hydroxylated monoclinic HfO2(001), with 7.6 bridging OH per nm², surface Hf atom (bonded to 6 O, and to 2 F of the adsorbate; 1.3 Å below the adsorbate-free surface's top heavy atom) beside reacted XeF2 (split into Xe (with no bond to the surface) and 2 × F (on Hf)), coverage 0.95 per nm²
functional: r2SCAN on r2SCAN+rVV10 geometries
remark: other products may be lower
Bader charge of Hf (ground state): 2.73 e
Bader charge of Hf (with the core hole, counting its charge): 2.90 e

Hf-for-Zr substitution in amorphous Zr₄₁Si₁₁N₄₈, average over sites
functional: r2SCAN meta-GGA
remark: a learned potential made the glass
Bader charge of Hf: 2.20 e
Bader volume of Hf: 12.0 Å³
magnetic moment of Hf: 0 μB
distance from Hf to its nearest atom: 2.05 Å

α-Al₂O₃ (R3̄c), hafnium substitutional on aluminum paired with a magnesium substitutional on aluminum, charge 0, atom: Hf with 6 O at 1.95 to 2.15 Å, part of the defect
functional: r2SCAN meta-GGA
Bader charge of Hf (ground state): 2.59 e

hafnon (HfSiO₄), aluminum substitutional on silicon paired with a hydrogen interstitial defect, charge state 0
functional: r2SCAN meta-GGA
Bader charge of Hf (one atom 2.7 Å from the defect's centre): 2.73 e
Bader charge of O (one atom 2.9 Å from the defect's centre): -1.48 e
Bader charge of Si (one atom 2.9 Å from the defect's centre): 3.18 e
Bader charge of Hf (one atom 3.0 Å from the defect's centre): 2.72 e
Bader charge of O (one atom 3.3 Å from the defect's centre): -1.49 e
Bader charge of O (one atom 3.4 Å from the defect's centre): -1.49 e